Simulation summary

Formula, System, Method, Remark, Result
amorphous HfO2 with 6.7×10¹⁴ OH/cm², "reaction O-H* + Hf(NMe2)4 → O-Hf(NMe2)3* + HNMe2 (Hf(NMe2)4 = tetrakis(dimethylamido)hafnium) at a full inhibitor layer of pinacolborane (bound by HBpin + H* → BC6H12O2* + H2; 3.3 per nm²), 1.19 nm² supercell, gas pressure 10 Pa", transition-state theory on rev-vdW-DF2//r2SCAN+rVV10, "not checked against measurements; from a constrained structure, not a true saddle; one patch of a glass that a learned potential made; the final products' energy is unknown; with estimated vibrations", "log10 of the net rate per site in s⁻¹, ignoring competing reactions (150 °C) -80.9; log10 of the net rate per site in s⁻¹, ignoring competing reactions (250 °C) -66.5; log10 of the net rate per site in s⁻¹, ignoring competing reactions (350 °C) -56.6"
TiN(100) (clean surface), "bis(ethylcyclopentadienyl)ruthenium adsorbed on a full inhibitor layer of diethyl disulfide (bound by Et2S2 → 2 C2H5S*; 2.8 per nm²), 1.78 nm² supercell", optB88-vdW//r2SCAN+rVV10, not checked against measurements; its electronic state is in doubt, molecular adsorption energy (negative if bound) -0.83 eV